First-principles data

Formula; Case; Functional; Remark; ΔETS (vs. separated reactants) [eV]; Energy barrier with respect to the adsorbed state [eV]; ΔETS, inhibited minus uninhibited surface, each at its best site [eV]
amorphous Si3N4 film surface with NH2 and NH site densities of 4.3 and 4.3 nm⁻², respectively; "reaction N-H* + Ru(tmm)(CO)3 → N-Ru(CO)3(tmm·H)* (Ru(tmm)(CO)3 = tricarbonyl(trimethylenemethane)ruthenium) at a full inhibitor layer of hexafluoroacetylacetone (enol) (bound by Hhfac + NH2* → C5HO2F6* + NH3; 1.7 per nm²), A = 1.16 nm² per cell"; HSE06-D3(BJ)//r2SCAN+rVV10; "not checked against measurements; from a constrained structure, not a true saddle; its edge-sharing tetrahedra may be unusually reactive; one patch of a glass that a learned potential made; the slab has a lower form"; 2.50; 2.95; 2.15